With HISS, we obtain for interstitial O near the interface of amorphous HfO2 on amorphous In3GaZn2O8 (4.3 Å into the amorphous In3GaZn2O8 from interface 2, bonded to 2 In + 2 Zn at charge +2, bonded to 3 In + 1 Zn at charge -2) (remark: one site in one model; a metastable level in HSE06; the glass itself may hold the carrier; includes a wider rearrangement of the stack; not converged with the cell's size; the same calculation in HSE06 missed its lab check) a (0/-1) charge transition level above the a-In3GaZn2O8 VBM of 2.29 eV.